DFT results

Calculations on VCr3Ni12 (P4/mmm) with r²SCAN yield a mean Bader charge (V) of 1.16 e, a mean Bader charge (Cr) of 0.84 e and a mean Bader charge (Ni) of -0.31 e.
With r²SCAN, we obtain for tetragonal MnRhAl<sub>2</sub> (No. 123) a largest spin moment within a sphere of 3.15 μB.
With r²SCAN+U, we obtain for triclinic Fe<sub>11</sub>Ga<sub>13</sub>O<sub>32</sub> (No. 2) an electron density of states mass of 4.5 m_e, an effective density of conduction states at 300 K of 2.4e+20 per cm³, a distance to the next conduction band of its spin of 0.08 eV, a distance to the conduction bottom of the other spin of 0.01 eV, a hole mass of 12 m_e and a hole density of states mass of 4.9 m_e.
Calculations on tetragonal Mn<sub>2</sub>TaAl (No. 123) with r²SCAN yield a field gradient Vzz (Mn) of -3.35 ×10²¹ V/m², a field gradient's asymmetry (Mn) of 0.78, a quadrupole coupling size (Mn) of 26.7 MHz, a highest NQR line (Mn) of 7.32 MHz, a field gradient Vzz (Ta) of -7.92 ×10²¹ V/m² and a field gradient's asymmetry (Ta) of 0.00.
Calculations on rhombohedral Rb<sub>2</sub>KGa<sub>3</sub>F<sub>12</sub> (No. 166) with r²SCAN yield an electron effective mass of 0.57 m_e.
Calculations on orthorhombic Ca<sub>2</sub>CmO<sub>4</sub> (No. 55) with r²SCAN shifted to the HSE06 gap yield a refractive index at long wavelengths of 2.14, an electronic permittivity of 4.60, a refractive index at 589 nm of 2.40, a birefringence at long wavelengths of 0.282, a birefringence at 589 nm of 0.483 and an onset of direct absorption at 1 per μm of 1.91 eV.
Calculations on tetragonal FePd<sub>7</sub> (No. 139) with r²SCAN yield a formation energy of -0.11 eV/atom.
Calculations on orthorhombic TaFeNiRu (No. 47) with r²SCAN yield a mean Bader charge (Ta) of 1.26 e, a mean Bader charge (Fe) of 0.12 e, a mean Bader charge (Ni) of -0.52 e and a mean Bader charge (Ru) of -0.86 e.
With r²SCAN, we obtain for tetragonal Ta<sub>2</sub>Ir<sub>2</sub>InSb (No. 122) a bulk modulus of 195 GPa.
With r²SCAN+rVV10, we obtain for Au3Sn2Bi2 (C2/m) a mean Bader charge (Au) of -0.70 e, a mean Bader charge (Sn) of 0.51 e and a mean Bader charge (Bi) of 0.53 e.
Calculations on hexagonal Ti<sub>10</sub>Si<sub>3</sub>Sb<sub>3</sub> (No. 189) with r²SCAN yield a plasma frequency of 2.16 eV, a rms Fermi velocity of 2.09 ×10⁵ m/s, a resistivity times mean free path of 24.8 ×10⁻¹⁶ Ω m², a lowest plasma frequency of 1.39 eV, a highest plasma frequency of 3.18 eV and a resistivity times mean free path along best axis of 13.2 ×10⁻¹⁶ Ω m².
Calculations on trigonal La<sub>2</sub>SnI<sub>2</sub> (No. 164) with r²SCAN+rVV10 yield an electron effective mass of 0.36 m_e.
With r²SCAN, we obtain for Y3MgCo (P-1) a mean Bader charge (Y) of 1.11 e, a mean Bader charge (Mg) of -1.13 e and a mean Bader charge (Co) of -2.19 e.
Calculations on monoclinic UIBr<sub>3</sub> (No. 12) with r²SCAN+rVV10 shifted to the HSE06 gap yield a refractive index at 589 nm (at 43° from c) of 2.03, a refractive index at 589 nm (along b) of 2.08 and a refractive index at 589 nm (at 37° from a) of 2.23.
With r²SCAN, we obtain for triclinic Y<sub>3</sub>Al<sub>2</sub>Ge<sub>4</sub> (No. 2) a formation energy of -0.63 eV/atom.
With r²SCAN, we obtain for tetragonal Sr<sub>2</sub>Cu<sub>4</sub>GaGe<sub>3</sub> (No. 115) a mean Bader charge (Sr) of 1.37 e, a mean Bader charge (Cu) of -0.29 e, a mean Bader charge (Ga) of -0.02 e and a mean Bader charge (Ge) of -0.52 e.